First-principles data

According to HSE06 (relaxed in HSE06), an O vacancy holding one H in amorphous Ga-Zn oxide (Ga:Zn = 5:1) (remark: a learned potential made the glass; not checked against measurements; leaves out levels buried in the valence band) has a σ(occupied KS defect level) over sites, q = -1 of 0.24 eV.
At the r²SCAN level, oxygen vacancy in amorphous Sn–Zn–O (Sn:Zn = 1:2) (remark: a learned potential made the glass; probably too shallow; leaves out levels buried in the valence band; some of its traps are shallow in r2SCAN, and may ionise in a larger cell) shows a σ(occupied KS defect level) over sites, q = 0 of 0.26 eV.
According to HSE06 (relaxed in HSE06), oxygen vacancy (V_O) in amorphous indium tin zinc oxide with In:Sn:Zn = 4:1:1 (remark: a learned potential made the glass; probably too shallow; leaves out levels buried in the valence band; some of its traps are shallow in r2SCAN, and may ionise in a larger cell) has a σ(occupied KS defect level) over sites, q = 0 of 0.30 eV.